Q: What does r²SCAN give for Rh₃Co₃V₂ (No. 47)?
A: The worst-axis ρ_0λ is 13.3 ×10⁻¹⁶ Ω m² and the spin polarization P of the electric current is -40 %.

Q: What does r²SCAN give for HfRuGa (P-62m)?
A: The interband imaginary permittivity ε″ at 0.5 eV is 10, the interband imaginary permittivity ε″ at 0.75 eV is 8.1, the interband imaginary permittivity ε″ at 1 eV is 19, the interband imaginary permittivity ε″ at 1.25 eV is 32, the interband imaginary permittivity ε″ at 1.5 eV is 25 and the interband imaginary permittivity ε″ at 2 eV is 24.

Task: estimate the r²SCAN result for Pd₂Rh₃Ti₄ (No. 12).
Answer: average imaginary part of the interband relative permittivity (800–2500 nm) 47

Task: estimate the r²SCAN result for Nb₈Ta₃ (No. 12).
Answer: Re(ε) at 633 nm -2.3 and optical dielectric constant (imaginary part, 633 nm) 14

Task: estimate the r²SCAN result for Ir₂Ni₂Ti₃ (No. 12).
Answer: Re(ε) at 633 nm 6.1 and optical dielectric constant (imaginary part, 633 nm) 32

Task: estimate the r²SCAN result for Pt₅Co (No. 123).
Answer: net spin moment 0.63 μ_B/atom

Task: estimate the r²SCAN result for TiBiSbO₆ (No. 149).
Answer: principal EFG component V_zz at the O site 6.38 ×10²¹ V/m², EFG asymmetry parameter η at the O site 0.88, magnitude of the O quadrupole coupling constant 3.95 MHz and highest NQR transition frequency for O 1.07 MHz

Task: estimate the r²SCAN result for Ga₂InAg₈ (No. 12).
Answer: NN Ag–Ga separation 2.79 angstrom and NN Ag–In separation 2.90 angstrom

Task: estimate the r2SCAN+U+rVV10 result for copper hydroxyfluoride (No. 14).
Answer: magnitude of the O quadrupole coupling constant 4.33 MHz, highest NQR transition frequency for O 1.29 MHz, principal EFG component V_zz at the H site 3.05 ×10²¹ V/m², EFG asymmetry parameter η at the H site 0.01, magnitude of the H quadrupole coupling constant 0.211 MHz and highest NQR transition frequency for H 0.159 MHz

Q: What does r²SCAN give for AlNi₁₂Si₃ (No. 123)?
A: The B_0 is 230 GPa.

Task: estimate the r2SCAN+rVV10 result for PdNb₂Se₄S₂ (No. 12).
Answer: unscreened plasma frequency 1.91 eV, v_F,rms 4.02 ×10⁵ m/s, product of resistivity and mean free path 58.8 ×10⁻¹⁶ Ω m², smallest principal plasma frequency 0.37 eV, largest principal plasma frequency 3.06 eV and ρλ along the most favorable axis 23.9 ×10⁻¹⁶ Ω m²

Task: estimate the r²SCAN result for PtCoMnNb (No. 47).
Answer: worst-axis ρ_0λ 16.4 ×10⁻¹⁶ Ω m² and spin polarization P of the electric current -62 %

Q: What does HSE06 give for ZrPTe (No. 71)?
A: The calculated band gap in the presence of spin-orbit coupling is 0.00 eV.

Q: What does r2SCAN+rVV10 give for Tl2InUS4 (P2/m)?
A: The S 3p PDOS at E_F (states/eV/S atom) is 0.063.

Q: What does r2SCAN+rVV10 give for Bi₆Al₂Ca₅ (No. 55)?
A: The average Bader volume of Ca is 15.4 Å³, the average Bader volume of Al is 14.5 Å³ and the average Bader volume of Bi is 48.6 Å³.

Task: estimate the r²SCAN result for FeTl₃Na₃O₈ (No. 12).
Answer: effective mass of electrons along the crystallographic b axis 0.34 mₑ, m_e*[100] 0.44 mₑ and conduction-band effective mass normal to the (001) plane 0.98 mₑ